DFT results

According to DFT (r2SCAN), P trapped at a vacancy of N in AlN$_{2}$Ti in I4$_{1}$/amd (P adjacent to 3 Al and 3 Ti) has a d$_{min}$(P-Al) of 2.19 Å, a d$_{min}$(P-Ti) of 2.24 Å and a P offset from the closest perfect-lattice N position (a vacancy) of 0.03 Å.